Computed values

Formula & Symmetry & Case & Functional & Remark & Result \\
\hline
NbMoS4 & - & sheet & RPBE & - & mean density of states in a window of roughly ±0.2 eV centred on E$_{F}$ 0.488 states/eV per atom \\
orthorhombic W$_{2}$NbSi$_{6}$ & Fmmm & -2% uniaxial strain parallel to [001] & CHGNet 0.3.0 (machine-learned potential) & - & cell volume per atom 14.0 Å3/atom \\
GeSi3C3Sn & P3m1 & at 6 GPa & GGA-PBEsol & - & mean density of states in a window of roughly ±0.2 eV centred on E$_{F}$ 0.229 states/eV per atom \\
tetragonal Mg$_{2}$CaLi & P4/mmm & under biaxial strain of +2.4% in the (001) plane & GGA-PBE & - & cell volume per atom 26.6 Å3/atom \\
TaNbW2 & Pm & - & SCAN & doubtful: it includes the strain energy of another functional's geometry & relative energy vs. P2/m ordering -4.952 meV per atom \\
orthorhombic Ta$_{2}$NbTiSi$_{8}$ & C222 & under biaxial strain of -1.2% in the (010) plane & r²SCAN & - & mean density of states in a window of roughly ±0.4 eV centred on E$_{F}$ 0.283 states/eV per atom \\
tetragonal MoReO$_{6}$ & P4/mbm & - & r²SCAN & - & formation energy from the elements -1.86 eV atom⁻¹ \\
trigonal Ga$_{2}$InAs$_{3}$ & P3m1 & under biaxial strain of -0.8% in the (10-10) plane & vdW-DF-C09 & - & cell volume per atom 24.9 Å3/atom \\
tetragonal ordered Hg$_{0.5}$Zn$_{0.5}$ & P4/mmm & - & LDA & - & lowest Γ-point phonon frequency excluding acoustic modes (imaginary reported as negative) 64.93 1/cm \\
tetragonal Al$_{2}$BiLaO$_{6}$ & P4/mmm & - & GGA-PBEsol & - & computed band gap 2.81 eV \\
CdZnO2 & R3m & +1% biaxial strain in the (0001) plane & PBE+D3(BJ) & - & energy difference ΔE with respect to the unstrained lattice 1.341 meV per atom; average in-plane stress (tensile positive) 1.515 GPa \\
tetragonal WTeO$_{6}$ & P4/mmm & - & PET-OMat-S (machine-learned potential) & - & bulk modulus B$_{0}$ 182 GPa \\
trigonal SnCuAu$_{2}$ & P3m1 & - & GGA-PBEsol & - & mean density of states in a window of roughly ±0.2 eV centred on E$_{F}$ 0.394 states/eV per atom \\
tetragonal SnTiSr$_{2}$O$_{6}$ & P4/mmm & - & GGA-PBEsol & - & lowest Γ-point phonon frequency excluding acoustic modes (imaginary reported as negative) -149.9 1/cm; average ε$_{∞}$ 5.048 \\
CsCl-type CsAu & Pm-3m & at 6 GPa & GGA-PBEsol & - & computed min. direct gap 0.525 eV \\
Ti & P6/mmm & at 4 GPa & rev-vdW-DF2 & doubtful: the average over energy may be far from the value at the Fermi level itself, and can even change the other way & mean density of states in a window of roughly ±0.2 eV centred on E$_{F}$ 0.973 states/eV per atom \\